DFT results

Within r2SCAN+rVV10, the (001) surface of KSc3O5 (P21/m) is found to have a surface energy of 0.99 J/m2.